With r²SCAN, we obtain for H in bcc Mo (at the Σ13 (510)[001] STGB) (at interstitial sites, 1.32 atoms nm⁻² of solute) a nearest-neighbor H-Mo distance (shortest) of 1.95 Å, a q_Bader(H solute) of -0.46 e and a segregation-induced normal expansion of the grain boundary, relative to the undecorated boundary of 0.02 Å.